Simulation summary

Within r2SCAN, In-site Al with added F close to the a-HfO2/a-In2O3 interface (depth in a-In2O3 = 3.0 Å, relative to interface 1) (remark: one site in one model; not checked against measurements) is found to have an E_bind (> 0 if bound) relative to interstitial F 5.8 Å into amorphous In2O3, E_F at VBM (a-In2O3) of 0.54 eV.